low-density amorphous structure of InGaZnO4 at 4.75 grams per cubic centimetre, O atom (bonded to 1 In, 1 Ga and 1 Zn; 3.46 Å from the defect) at an O vacancy holding two H (charge +2; as one H on metal and a hydroxyl; the missing O was bonded to 1 In and 3 Zn; nearest metals Zn at 1.9 Å, In at 1.9 Å, Zn at 2.0 Å, Zn at 3.1 Å and Zn at 3.2 Å) by LAK on r2SCAN geometries (remark: such values missed their lab check; a learned potential made the glass) => ¹⁷O C_Q 4.76 MHz